1. BiMgGa2O6 in C2/c: r²SCAN Mg NQCC (absolute value) 5.92 MHz, highest Mg NQR frequency 1.58 MHz, principal component of the electric field gradient at the gallium site -3.68 ×10²¹ V/m², asymmetry parameter of the electric field gradient at Ga 0.87, Ga NQCC (absolute value) 15.2 MHz, highest Ga NQR frequency 8.50 MHz
2. Ag2CuAsSe4 in I-4: r²SCAN+rVV10 As NQCC (absolute value) 4.02 MHz, highest As NQR frequency 2.01 MHz, principal component of the electric field gradient at the selenium site 43.1 ×10²¹ V/m², asymmetry parameter of the electric field gradient at Se 0.07
3. K2ReI2Br4 in C2/m: r²SCAN+rVV10 Re NQCC (absolute value) 197 MHz, highest Re NQR frequency 59.2 MHz, principal component of the electric field gradient at the iodine site 48.1 ×10²¹ V/m², asymmetry parameter of the electric field gradient at I 0.01, I NQCC (absolute value) 801 MHz, highest I NQR frequency 240 MHz
4. Sc2Zr2N3 in C2/m: r²SCAN Zr NQCC (absolute value) 27.1 MHz, highest Zr NQR frequency 8.13 MHz